According to PBEsol+DMFT, SnVS₂Te₂ (space group P3m1) has a largest persistent d-electron local moment in the paramagnet of 1.025 Bohr magnetons, a maximum short-time (τ = 0) d-shell moment of 2.129 Bohr magnetons and an effective mass enhancement of 2.058.